Calculated properties

compound & case & method & remark & singlet-to-triplet electronic energy change [eV] \\
\hline
gaseous Co(EtCp)(OH)⁺ & singlet, cation of: (ethylcyclopentadienyl)(hydroxo)cobalt & ωB97M-V//ωB97X-D3(BJ) & the triplet is spin-contaminated, so the true gap may differ much; a ground state's spin is unsure & 0.13 \\
gaseous Ru(CO)(tBu-dad) & name: carbonyl(1,4-di-tert-butyl-1,4-diazabutadiene)ruthenium & ωB97M-V//ωB97X-D3(BJ) & a ground state's spin is unsure & 0.08 \\